TiBrCl (space group P4/nmm); PBE (remark: doubtful); electron effective mass m* 1.13 mₑ
NaLiTaNbO6 (space group R3); PBE; electron effective mass m* 1.23 mₑ
Y3LuO6 (space group Cm); r2SCAN; electron effective mass m* 0.81 mₑ
skippenite (Bi2Se2Te) (space group R-3m); LDA; electron effective mass m* 0.11 mₑ
TlF-I (space group P4/nmm), sheet, 1 layer; PBE; electron effective mass m* 0.37 mₑ
ScBiO2Se (space group Cmcm); r2SCAN; electron effective mass m* 0.56 mₑ
PbSbAsO6 (space group P-31c); LDA; electron effective mass m* 0.37 mₑ
MoW2S6 (space group Cm), sheet, 1 layer; PBE+D3(BJ); electron effective mass m* 0.38 mₑ
Sb2Te3 (antimony(III) telluride) (space group R-3m), 2D slab, 3 ML; revPBE+D3; electron effective mass m* 0.09 mₑ
Ca2OsH6 (space group Fm-3m); PBEsol; electron effective mass m* 0.69 mₑ
In3GaSe3S (space group Pm); PBE+D3(BJ); electron effective mass m* 0.09 mₑ
Pb4HfZrSn2O12 (space group Amm2); PBEsol; electron effective mass m* 0.34 mₑ
ε-molybdenum(VI) oxide, 2D slab, 2 ML; rVV10; electron effective mass m* 0.67 mₑ
ordered Sn0.5Si0.5O2 (space group I41md); r2SCAN; electron effective mass m* 0.30 mₑ
SnPtS4, 2D slab; GLLB-SC; electron effective mass m* 0.54 mₑ
VCoNiSi3 (space group R3m); PW91 (remark: doubtful); electron effective mass m* 3.00 mₑ